Calculated properties

harmonic transition-state theory on rev-vdW-DF2 run on (CH3)3CNH2* → (CH3)3CNH* + H* on Mo(110) precovered with 2.7 CH2CHCH2/nm², supercell area of 1.12 nm² (remark: this method missed its lab check on clean surfaces' barriers; the barrier may be too high, as the path starts above the reactants' lowest state; any barrier to entering the layer is left out; may be too fast, as any rise to the separated fragments isn't counted) finished: log10 γ (reaction probability per gas-phase collision with the surface, no blocking by the layer, 300 °C) = -3.1
harmonic transition-state theory on optB88-vdW//rev-vdW-DF2 run on splitting of surface-bound HCOOH into surface-bound HCOO and H on the iridium (111) surface already carrying 1.9 cyclopentadienyl ligands per square nanometer, supercell area of 1.61 nm² (remark: the same calculation in rev-vdW-DF2 missed its lab check on clean surfaces' barriers; the layer has a lower arrangement that the search missed; any barrier to entering the layer is left out) finished: log10 γ (reaction probability per gas-phase collision with the surface, no blocking by the layer, 300 °C) = 0.0
harmonic transition-state theory on optB88-vdW//rev-vdW-DF2 run on HCOOH* → COOH* + H* step on ruthenium(10-15) carrying 2.4 preadsorbed N,N'-dimethylacetamidinate (Me-amd) ligands per nm², 1.69 nm² cell, Me-amd: N,N'-dimethylacetamidinate (remark: the same calculation in rev-vdW-DF2 missed its lab check on clean surfaces' barriers; any barrier to entering the layer is left out; no saddle, as the path falls straight to the products) finished: log10 γ (reaction probability per gas-phase collision with the surface, no blocking by the layer, 300 °C) = 0.0
harmonic transition-state theory on rev-vdW-DF2 run on reaction NiCp(NO)* → Ni(Cp)* + NO* on Al/Ni-terminated NiAl(110) precovered with 3.0 (Cp) per nm², supercell area of 1.64 nm² (remark: this method missed its lab check on clean surfaces' barriers; any barrier to entering the layer is left out; may be too fast, as any rise to the separated fragments isn't counted) finished: log10 γ (reaction probability per gas-phase collision with the surface, no blocking by the layer, 300 °C) = -0.1